ZnRu₂Nb (Fm3̄m), at 10 GPa
functional: DFT-r2SCAN
unit-cell parameter a: 6.066 Å
ρ: 10.73 g cm⁻³
mean nearest-neighbour (NN) spacing: 2.627 Å
mean distance d_avg of the 8 nearest atoms from the Nb site: 2.627 Å

GaSn₂Zr (I4/mmm)
functional: r2SCAN+D3(BJ)-ATM
near-Fermi-level density of states (DOS, window half-width ≈ 0.2 eV): 0.662 states/eV per atom
mean carrier speed at the Fermi energy: 4.643 10⁵ m/s